First-principles data

- PbV3 [Cmcm], using the Ti3Pb cell parameters: SevenNet-0 (machine-learned potential) (remark: doubtful; without LO-TO splitting) highest zone-center phonon 174 cm⁻¹
- ZnCd2CaSe4 [R3m]: HSE06 (remark: without LO-TO splitting) highest zone-center phonon 255 cm⁻¹
- GaIr2Mg [P4/mmm]: HSE06 (remark: without LO-TO splitting) highest zone-center phonon 357 cm⁻¹
- Sn2AuInCu2 [P-4m2]: SevenNet-l3i5 (machine-learned potential) (remark: without LO-TO splitting) highest zone-center phonon 148 cm⁻¹
- delafossite PdRhO2, under uniaxial strain of -1% in the [11-20] direction: r²SCAN (remark: without LO-TO splitting) highest zone-center phonon 676 cm⁻¹; vs measured: unstrained PdRhO2 (delafossite, R-3m): highest zone-centre phonon 664 cm⁻¹ (A1g, highest of Raman-active modes only, Raman scattering)
- AlCo3W2 [Cmmm], ε_biax = -1.2% in the (001) plane: PET-OMat-S (machine-learned potential) (remark: without LO-TO splitting) highest zone-center phonon 431 cm⁻¹
- AlGa6AsSb6 [Imm2], under uniaxial strain of +0.5% in the [100] direction: PBEsol (remark: without LO-TO splitting) highest zone-center phonon 320 cm⁻¹
- GaNbO4 [I-4], +2% uniaxial strain along [110], other dimensions held: r²SCAN (remark: without LO-TO splitting) highest zone-center phonon 1001 cm⁻¹
- ScHf2B6 [P6/mmm]: PBEsol (remark: without LO-TO splitting) highest zone-center phonon 835 cm⁻¹
- Al2In3P5 [I-4m2], ε_biax = +1% in the (001) plane: PBEsol (remark: without LO-TO splitting) highest zone-center phonon 414 cm⁻¹
- NiHf4 [I4/m], 6 GPa: SevenNet-0 (machine-learned potential) (remark: without LO-TO splitting) highest zone-center phonon 140 cm⁻¹
- Zn2BeMnO4 [I-42m], under uniaxial strain of -2.4% in the [110] direction: PET-OMat-S (machine-learned potential) (remark: without LO-TO splitting) highest zone-center phonon 657 cm⁻¹
- CdCa2O3 [Immm]: r²SCAN (remark: without LO-TO splitting) highest zone-center phonon 421 cm⁻¹
- Ni3Mo [Pmmm], using the MoPt3 cell parameters: r²SCAN (remark: without LO-TO splitting) highest zone-center phonon 148 cm⁻¹
- GaAg2SrGe [Imm2]: r²SCAN (remark: without LO-TO splitting) highest zone-center phonon 204 cm⁻¹
- InAlRaTe4 [I222]: r²SCAN (remark: without LO-TO splitting) highest zone-center phonon 309 cm⁻¹